DFT results

- La2NiIrGe4 (space group Amm2): r²SCAN absorption cross section per unit volume of a small sphere in water from 400 to 700 nm 17 μm²/μm³, absorption cross section per unit volume of a small sphere in water from 700 to 1350 nm 7.2 μm²/μm³
- LaPt2Zn3 (space group C2/m): r²SCAN absorption cross section per unit volume of a small sphere in water from 400 to 700 nm 21 μm²/μm³, absorption cross section per unit volume of a small sphere in water from 700 to 1350 nm 4.1 μm²/μm³
- FeGe2 (space group Fm-3m): r²SCAN absorption cross section per unit volume of a small sphere in water from 400 to 700 nm 12 μm²/μm³, absorption cross section per unit volume of a small sphere in water from 700 to 1350 nm 4.1 μm²/μm³
- Ca3Ag4Sn4 (space group Immm): r²SCAN absorption cross section per unit volume of a small sphere in water from 400 to 700 nm 21 μm²/μm³, absorption cross section per unit volume of a small sphere in water from 700 to 1350 nm 5.3 μm²/μm³